Compound & Space group & Case & Method & Result \\
\hline
Ir & Fm-3m, cubic & substitutional Be impurity (Be$_\text{Ir}$) & r2SCAN & QTAIM atomic charge q(Be) 1.63 e; μ(Be) 0 μ_B; closest Be-Ir contact 2.68 Å \\
AlN & - & substitutional Be impurity at the Al site complexed with a substitutional Zr impurity at the Al site (Be$_\text{Al}$–Zr$_\text{Al}$), charge 0, atom: Be with 4 N at 1.78 to 1.92 Å, part of the defect & r2SCAN & net Bader charge on Be in the ground state 1.70 e \\
Ta$_2$N & P-31m, trigonal & interstitial Be (Be$_\text{i}$) & r2SCAN & QTAIM atomic charge q(Be) 0.53 e; μ(Be) 0 μ_B; relaxation volume ΔV$_{rel}$ 7.5 Å³; closest Be-Ta contact 2.23 Å; closest Be-N contact 2.57 Å \\